DFT results

CuNi3Sn2Bi in Cm, #8, uniaxial strain ∥ [001]: +2% by PBEsol => longest Bi bond length in the first coordination shell 2.836 Å, avg. transverse strain εT -0.869 %
RhPt in R-3m, #166, under biaxial strain of -4.5% in the (10-10) plane, other dimensions fixed by PBEsol => DOS within ~0.2 eV of EF 1.409 states/eV per atom, mean carrier speed at the Fermi energy 4.963 10⁵ m/s, E_strained − E_unstrained 142.6 meV/atom, half-trace of the in-plane stress tensor (compression negative) -40.53 GPa